First-principles data

* BiGe5Te4 (I4/mmm, No. 139): r2SCAN+rVV10 4s-projected electron count per Ge site in the occupied bands 1.8, DOS-weighted average of E − EF over occupied Ge 4s states -7.65 eV, 4p-projected electron count per Ge site in the occupied bands 2.3, 6s-projected electron count per Bi site in the occupied bands 1.7, DOS-weighted average of E − EF over occupied Bi 6s states -10.78 eV, 6p-projected electron count per Bi site in the occupied bands 3.0
* Mn3NiRh12 (P4/mmm): DFT-r2SCAN 3d-projected electron count per Mn site in the occupied bands 5.5, DOS-weighted average of E − EF over occupied Mn 3d states -2.86 eV, 3d-projected electron count per Ni site in the occupied bands 8.7, DOS-weighted average of E − EF over occupied Ni 3d states -2.34 eV, 4d-projected electron count per Rh site in the occupied bands 8.2, DOS-weighted average of E − EF over occupied Rh 4d states -2.89 eV
* BaMg2AgGe (I4mm): DFT-r2SCAN 5p-projected electron count per Ba site in the occupied bands 6.0, DOS-weighted average of E − EF over occupied Ba 5p states -13.72 eV, 4d-projected electron count per Ag site in the occupied bands 9.9, DOS-weighted average of E − EF over occupied Ag 4d states -5.06 eV, 4s-projected electron count per Ge site in the occupied bands 1.8, DOS-weighted average of E − EF over occupied Ge 4s states -8.07 eV
* Y4Cu2AuZn (R-3m): DFT-r2SCAN 3d-projected electron count per Zn site in the occupied bands 9.9, DOS-weighted average of E − EF over occupied Zn 3d states -7.26 eV
* NaCaYH6 (P-6, No. 174): DFT-r2SCAN 4d-projected electron count per Y site in the occupied bands 2.0, mean energy of the filled yttrium 4d states measured from the valence band edge -1.28 eV, 1s-projected electron count per H site in the occupied bands 1.4, mean energy of the filled hydrogen 1s states measured from the valence band edge -1.49 eV
* ZnNiFeF6 (P4_2nm, No. 102): r2SCAN+U 2p-projected electron count per F site in the occupied bands 5.8, mean energy of the filled fluorine 2p states measured from the valence band edge -5.45 eV
* RuPdZnGa (Pmmm, No. 47): DFT-r2SCAN 4d-projected electron count per Ru site in the occupied bands 7.7, DOS-weighted average of E − EF over occupied Ru 4d states -1.87 eV, 4d-projected electron count per Pd site in the occupied bands 9.4, DOS-weighted average of E − EF over occupied Pd 4d states -3.34 eV, 3d-projected electron count per Zn site in the occupied bands 10, DOS-weighted average of E − EF over occupied Zn 3d states -7.08 eV
* C19H19FeN (P2_1, No. 4): r2SCAN+rVV10 2p-projected electron count per C site in the occupied bands 2.9, mean energy of the filled carbon 2p states measured from the valence band edge -5.17 eV
* C10H12BrNO3S (P2_1, No. 4): r2SCAN+rVV10 2p-projected electron count per C site in the occupied bands 2.9, mean energy of the filled carbon 2p states measured from the valence band edge -4.96 eV, 1s-projected electron count per H site in the occupied bands 0.7, mean energy of the filled hydrogen 1s states measured from the valence band edge -5.40 eV, 2p-projected electron count per O site in the occupied bands 4.7, mean energy of the filled oxygen 2p states measured from the valence band edge -3.48 eV
* Sr2Ag3ZnSn4 (P-4m2, No. 115): DFT-r2SCAN 4d-projected electron count per Ag site in the occupied bands 9.8, DOS-weighted average of E − EF over occupied Ag 4d states -5.21 eV, 3d-projected electron count per Zn site in the occupied bands 10, DOS-weighted average of E − EF over occupied Zn 3d states -7.41 eV, 5s-projected electron count per Sn site in the occupied bands 1.6, DOS-weighted average of E − EF over occupied Sn 5s states -7.32 eV
* MgPd2Zn3 (C2/m): DFT-r2SCAN 4d-projected electron count per Pd site in the occupied bands 9.6, DOS-weighted average of E − EF over occupied Pd 4d states -3.19 eV, 3d-projected electron count per Zn site in the occupied bands 10, DOS-weighted average of E − EF over occupied Zn 3d states -7.59 eV
* La2Pt3Zn4In (P-4m2): DFT-r2SCAN 5d-projected electron count per La site in the occupied bands 2.3, DOS-weighted average of E − EF over occupied La 5d states -2.69 eV, 4f-projected electron count per La site in the occupied bands 0.2, DOS-weighted average of E − EF over occupied La 4f states -2.00 eV, 5d-projected electron count per Pt site in the occupied bands 9.2, DOS-weighted average of E − EF over occupied Pt 5d states -3.32 eV